Simulation summary

## FrKNaAuTe2 (P3m1)
PET-MAD-S 1.6 (machine-learned potential) results
lowest zone-centre optic mode frequency (negative when imaginary): 25.41 cm⁻¹

## CaPtAl2 (Cmcm)
PBEsol+U+SOC results
D(E) averaged from about 0.2 eV below to about 0.2 eV above E_F: 0.407 states/eV per atom

## Sr2LaRuO6 (P-1), in the Ba2LaRuO6 lattice
r2SCAN results
theoretical electronic band gap: 1.03 eV

## Hf3SiC (Cmcm), -2.4% (001) biaxial strain, out-of-plane dimension fixed
r2SCAN results
D(E) averaged from about 0.2 eV below to about 0.2 eV above E_F: 0.475 states/eV per atom
strain energy E_s: 25.00 meV per atom
⟨σ_∥⟩ (tension positive): -10.74 GPa

## Mn3Co4Pb (P4/mmm), in the Mn3Co4Ge lattice
SOGGA results
magnetic moment: 1.62 μB per atom

## MgTiF6 (P-31c)
PBEsol results
E_form: -3.45 eV per atom

## NbNi2CoAl2 (Pmma)
SevenNet-0 (machine-learned potential) results
V/N: 12.7 Å3/atom

## Rb2K2AgAuAs2 (Pm)
r2SCAN results
conduction-band effective mass: 0.40 m0

## Cr3AgSe8 (C2/m)
LDA results
magnetic moment: 0.28 μB per atom

## Co2AgAl (P4/mmm)
LDA results
D(E) averaged from about 0.2 eV below to about 0.2 eV above E_F: 1.236 states/eV per atom
average band velocity magnitude at E_F: 1.816 10⁵ m/s
spin polarization near E_F: -80.16 %
largest local magnetic moment (spin contribution): 1.126 μ_B

## BSe (R-3m), under an applied pressure of 4 GPa
rev-vdW-DF2 results
V/N: 15.0 Å3/atom

## Rb2AgCuTe2 (P-6m2)
PBEsol results
theoretical min. direct gap: 0.348 eV